Task: estimate the PET-OMat-S (machine-learned potential) result for Y3Ru2Cd [P4/mmm].
Answer: bulk modulus B 74 GPa

Task: estimate the r2SCAN result for MnPtNi2N (manganese platinum nickel nitride) [P4/mmm, No. 123] (remark: doubtful).
Answer: bulk modulus B 207 GPa

Task: estimate the PET-OMat-S (machine-learned potential) result for Ag3NbS2Te2 [C2, No. 5].
Answer: bulk modulus B 42 GPa

Task: estimate the PET-MAD-S 1.6 (machine-learned potential) result for intermetallic Lu3LiAl2 [P4/mmm, No. 123].
Answer: bulk modulus B 54 GPa

Task: estimate the PBEsol result for AsFLaPd [P4/nmm, No. 129].
Answer: bulk modulus B 106 GPa

Q: What does PBEsol give for LaTi2PdIr [I4mm]?
A: The bulk modulus B is 126 GPa.

Q: What does PET-MAD-S 1.6 (machine-learned potential) give for SSe3Sn8Te4 [R-3m, No. 166]?
A: The bulk modulus B is 43 GPa.

Q: What does PBEsol give for Rb2BeO2 (rubidium beryllium oxide) [Ibam, No. 72]?
A: The bulk modulus B is 27 GPa.

Q: What does HSE06 give for intermetallic MgNb2Ir3 [P4/mmm, No. 123]?
A: The bulk modulus B is 214 GPa.

Q: What does SevenNet-0 (machine-learned potential) give for intermetallic Sc3CoIrSn [I4/mmm, No. 139]?
A: The bulk modulus B is 108 GPa.

Task: estimate the PBEsol result for PtAs (platinum arsenide) [P-3m1, No. 164].
Answer: bulk modulus B 135 GPa

Task: estimate the HSE12 result for Ba3GeO5 [P-43m, No. 215].
Answer: bulk modulus B 78 GPa

Task: estimate the PET-OMat-S+D3(BJ) (machine-learned potential) result for Ga2Al3As5 (gallium aluminum arsenide) [R3m, No. 160].
Answer: bulk modulus B 70 GPa

Q: What does HSE06 give for AsNi6Si [P4/mmm, No. 123]?
A: The bulk modulus B is 221 GPa.

Q: What does HSE06 give for intermetallic CaAg2Ga3 [P6/mmm, No. 191]?
A: The bulk modulus B is 66 GPa.

Q: What does PBEsol give for As4Mg2SiSn [I-4, No. 82]?
A: The bulk modulus B is 56 GPa.

Q: What does PBEsol give for MgHg2WN4 [I-42m]?
A: The bulk modulus B is 124 GPa.

Q: What does HSEsol give for MoV [Pm-3m]?
A: The bulk modulus B is 265 GPa.

Task: estimate the PET-OMAD-S (machine-learned potential) result for AsGa2In2P3 [Cmm2, No. 35].
Answer: bulk modulus B 67 GPa

Task: estimate the SevenNet-0 (machine-learned potential) result for Zr3Ti2NbN6 (zirconium titanium niobium nitride) [C2/m, No. 12].
Answer: bulk modulus B 275 GPa

Q: What does PET-MAD-S 1.6 (machine-learned potential) give for intermetallic TaNbAu [P4/nmm, No. 129]?
A: The bulk modulus B is 155 GPa.

Q: What does PET-OMAD-S (machine-learned potential) give for Ta2V2CN [P3m1]?
A: The bulk modulus B is 234 GPa.

Task: estimate the PET-OMAD-S (machine-learned potential) result for intermetallic Sr2AgHg [Amm2, No. 38].
Answer: bulk modulus B 28 GPa

Task: estimate the PBEsol result for MgLa3N (magnesium lanthanum nitride) [Pm-3m, No. 221].
Answer: bulk modulus B 61 GPa